| formula | space group | system | theory | remark | result | lab value |
|---|---|---|---|---|---|---|
| orthorhombic BeMg3Se2Te2 | Pmm2, #25 | - | HSE12s | - | calculated minimum vertical band gap 2.912 eV | - |
| wurtzite aluminum nitride | P63mc, #186 | under uniaxial strain of +2% in the [0001] direction, other dimensions fixed | GLLB-SC | - | calculated minimum vertical band gap 6.450 eV | unstrained AlN (adamantine, P63mc): band gap = 6.2 eV (300 K) |
| triclinic K4NiP2S8 | P-1, #2 | - | GW (G0W0@r²SCAN) | - | calculated minimum vertical band gap 3.132 eV | - |
| MgZn2F6 | P-31m | at 12 GPa | HSE | - | calculated minimum vertical band gap 7.811 eV | - |
| orthorhombic ScGaAlN3 (scandium gallium aluminum nitride) | Imm2, #44 | -0.75% strain applied along the [010] axis | GGA-PBEsol | - | calculated minimum vertical band gap 1.986 eV | - |
| orthorhombic tin monoxide | Pmn21, #31 | -1% (001) biaxial strain | HSE | - | calculated minimum vertical band gap 2.651 eV | unstrained SnO (P4/nmm): smallest direct gap = 2.5 eV |
| InGa5As6 | P31m | - | HSE | - | calculated minimum vertical band gap 1.006 eV | - |
| orthorhombic CsRbPb2Cl6 (cesium rubidium lead chloride) | Pmn21, #31 | - | rMS-RPBEl | doubtful: it relaxed to a cell whose proportions differ from the given one's by over 8% | calculated minimum vertical band gap 3.951 eV | - |
| tetragonal ordered AlAs0.2Sb0.8 | I-4, #82 | under 1 GPa pressure | GW (G0W0@HSE06) | - | calculated minimum vertical band gap 2.340 eV | - |
| monoclinic BaSr5SSe3Te2 | Cm, #8 | -0.8% strain applied along the [100] axis | DD-RSH-CAM | - | calculated minimum vertical band gap 3.396 eV | - |
| tetragonal yttrium orthovanadate | I41/amd, #141 | +1% strain applied along the [001] axis | HSEsol | - | calculated minimum vertical band gap 4.342 eV | unstrained YVO4 (I41/amd): band gap = 3.5 eV |
| K4SeSO6 | P3m1 | -3% biaxial strain in the (0001) plane | HISS | - | calculated minimum vertical band gap 6.552 eV | - |
| orthorhombic Na3TaS2Se2 | Fmm2, #42 | - | r²SCANh | - | calculated minimum vertical band gap 2.794 eV | - |
| tetragonal calcium selenate | I41/amd, #141 | - | HSE | - | calculated minimum vertical band gap 5.833 eV | - |
| rhombohedral ZnGaAsS | R3m, #160 | keeping the CdGaAsS lattice | HSE | - | calculated minimum vertical band gap 1.193 eV | - |
| monoclinic Ca6STeSe4 | C2/m, #12 | - | r²SCAN | - | calculated minimum vertical band gap 2.959 eV | - |
| SrLa2TiO6 | R-3 | - | HSE | - | calculated minimum vertical band gap 4.963 eV | - |
| monoclinic LuSbS4 | C2/c, #15 | - | HSE | - | calculated minimum vertical band gap 1.375 eV | - |
| rhombohedral Rh4Bi4Se3S | R3, #146 | -0.8% strain applied along the [11-20] axis | HSE | - | calculated minimum vertical band gap 1.266 eV | - |
| cubic barium aluminum tantalate | Fm-3m, #225 | - | optB88-vdW | - | calculated minimum vertical band gap 3.700 eV | - |
| tetragonal Rb2Li2SeTe | P4mm, #99 | - | HSE | - | calculated minimum vertical band gap 3.120 eV | - |
| NbOClBr2 | C2 | -0.8% uniaxial strain along [100] | HSE06+D3(BJ) | - | calculated minimum vertical band gap 3.208 eV; ΔE vs. the undeformed cell 0.124 meV/atom; uniaxial stress (+ tensile, − compressive) -0.217 GPa | - |
| GaAl2NP2 | Imm2 | at 1.5 GPa | r²SCAN0 | - | calculated minimum vertical band gap 2.308 eV | - |
| tetragonal ScAl5N6 (scandium aluminum nitride) | P-4m2, #115 | -0.8% (110) biaxial strain | GW (G0W0@r²SCAN) | doubtful: the result may have an error that comes from the set-up or the analysis | calculated minimum vertical band gap 4.198 eV | - |